First-principles data

* As<sub>2</sub>GaNi<sub>7</sub> in #139, (100) slab, 3.6 Å thin film: BEEF-vdW (remark: doubtful: the cells may differ in a second way, such as a distortion that only some of them made, so their differences needn't come from the stated change) density of states within about 0.2 eV of the Fermi energy 0.980 states/eV per atom
* LiNaO<sub>2</sub>Zn in #12: HSE06 minimum distance between any two atoms 1.906 Å
* Cu<sub>4</sub>Mg<sub>3</sub>Zr in #166: rev-vdW-DF2 density of states within about 0.4 eV of the Fermi energy 0.433 states/eV per atom
* BaAlGe in P63/mmc, La substituting for Ba (site 1 of 2), 1 in 16: r²SCAN energy of substitution -0.30 eV
* MoO2Cl2 in Cc, neutral Cl vacancy (site 2 of 2), 30-atom cell: HISS calculated energy separation between the highest filled and lowest empty states 2.260 eV, total spin magnetic moment of the cell 1 Bohr magnetons
* B<sub>5</sub>H<sub>3</sub>O<sub>11</sub>Sr<sub>2</sub> in #5, substitutional F impurity at the O site (site 6 of 6), on 1 of 22 sublattice sites: HSE06 calculated maximum gap around the Fermi energy 5.025 eV, calculated energy separation between the highest filled and lowest empty states 0.900 eV, total spin magnetic moment of the cell 1 Bohr magnetons
* NbCuIn2 in P4/mmm: HSE06 density of states within about 0.4 eV of the Fermi energy 0.204 states/eV per atom
* Al<sub>2</sub>N<sub>3</sub>Sc in #156, neutral Al vacancy (site 1 of 4), 48-atom supercell, referenced to the pure elements: LDA (remark: doubtful: it includes the strain energy of another functional's geometry) energy of formation 9.40 eV
* AsTiV in #129: PBEsol calculated band gap 0.00 eV
* ordered Sn<sub>0.8</sub>Ge<sub>0.2</sub>Se<sub>2</sub> in #164, neutral Se vacancy (site 5 of 5), 45-atom supercell, referenced to the pure elements: LDA (remark: doubtful: it includes the strain energy of another functional's geometry) energy of formation 1.29 eV
* CuMnBr6 in C2/m, Ag substituting for Cu, 1 in 4: MACE-MPA-0 (machine-learned potential) (remark: doubtful: it includes the strain energy of another functional's geometry) energy of substitution 0.03 eV
* AlFeMnNb in #216, (110) slab, 4.2 Å thin film: PBEsol density of states within about 0.2 eV of the Fermi energy 0.988 states/eV per atom, spin polarization near the Fermi level -16.61 %, maximum atom-resolved spin moment 2.368 Bohr magnetons
* Mg2Cd3S4Se in Imm2: PET-OMat-S (machine-learned potential) (remark: without LO-TO splitting) maximum zone-center phonon frequency (no LO-TO splitting) 356 cm-1
* Au<sub>3</sub>Cd<sub>5</sub> in #15: optPBE-vdW density of states within about 0.4 eV of the Fermi energy 0.258 states/eV per atom
* Ag<sub>2</sub>AlPd<sub>2</sub> in #139, (110) slab, 6.1 Å thin film: HSEsol calculated band gap 0.00 eV
* ordered BaIn<sub>3.5</sub>Al<sub>0.5</sub> in #21, substitutional Hg impurity at the In site (site 1 of 5), on 1 of 21 sublattice sites: MVS density of states within about 0.4 eV of the Fermi energy 0.251 states/eV per atom
* Mg2SnSiAs4 in I-4: HISS calculated minimum vertical band gap 2.210 eV
* La<sub>2</sub>PtSn<sub>2</sub> in #12: PBEsol lowest q = 0 optical phonon frequency ν<sub>opt</sub> (minus sign if imaginary) 45.98 cm-1
* Li4CuNCl2 in Immm: MACE-MPA-0+D3(BJ) (machine-learned potential) V/N 15.0 Å3/atom
* KNa<sub>2</sub>P in #59, (010) slab, 12.8 Å thin film: HSE12 calculated minimum vertical band gap 1.116 eV
* LaRhScSi<sub>2</sub> in #119: HSE06 calculated band gap 0.00 eV
* CaIn<sub>4</sub>Ir in #51, (001) slab, 14.9 Å thin film: LDA work function 3.24 eV
* HfPtSr in #129, (100) slab, 4.7 Å thin film: PBEsol density of states within about 0.2 eV of the Fermi energy 0.899 states/eV per atom
* Cu<sub>2</sub>LaMgSi<sub>2</sub> in #12, neutral La vacancy, 24-atom supercell: PBEsol (remark: doubtful: it relaxed to a cell whose proportions differ from the given one's by over 8%) density of states within about 0.4 eV of the Fermi energy 0.375 states/eV per atom
* Ni3Si in Pm-3m, As substituting for Ni, 1 in 24: optB86b-vdW (remark: doubtful: it includes the strain energy of another functional's geometry) energy of substitution 1.85 eV
* InNiSc<sub>2</sub> in #123: MS0 (remark: doubtful: it includes the strain energy of another functional's geometry) E<sub>f</sub> -0.53 eV atom⁻¹
* Cs<sub>2</sub>PdS<sub>2</sub> in #36, (100) slab, 3.7 Å thin film: r²SCAN electron affinity χ 2.69 eV
* MAX-phase V₂GaC, aluminum substitutional on gallium, 1 in every 8 substituted: r²SCAN+SOC density of states within about 0.4 eV of the Fermi energy 0.557 states/eV per atom
* CsO<sub>4</sub>Rb<sub>2</sub>Tc in #121: PBEsol E<sub>f</sub> -1.62 eV atom⁻¹
* Cl<sub>2</sub>CoH<sub>6</sub>N<sub>2</sub> in #74, neutral N-on-Cl antisite defect, 44-atom supercell, referenced to the pure elements: r²SCAN (remark: doubtful: it includes the strain energy of another functional's geometry) energy of formation 3.61 eV
* AuSrZn<sub>3</sub> in #107, (100) slab, 6.4 Å thin film: HSE06 (remark: doubtful) density of states within about 0.2 eV of the Fermi energy 0.424 states/eV per atom
* BGa<sub>2</sub>Mn<sub>2</sub>Y<sub>2</sub> in #12: LDA (remark: doubtful: it includes the strain energy of another functional's geometry) E<sub>f</sub> -0.38 eV atom⁻¹